Calculated properties

* initially bare Ru(10-10), after adsorbing 17.4 N per nm², 0.92 nm² cell: r²SCAN+rVV10 (remark: a rebuilt layer, which a real surface needn't reach; from a provisional projection; r2SCAN+rVV10's magnetism here may be an artefact) average ICOHP of the N-Ru bonds for added N coordinated to 3 Ru -5.25 eV, mean N-Ru bond order (ICOBI) for added N bonded to 3 Ru 0.78